{"compound": "NpHCl5", "space_group": "C2/c", "method": "r2SCAN+rVV10", "mean Bader charge on neptunium atoms [e]": 2.31, "mean Bader charge on hydrogen atoms [e]": 0.43, "mean Bader charge on chlorine atoms [e]": -0.55}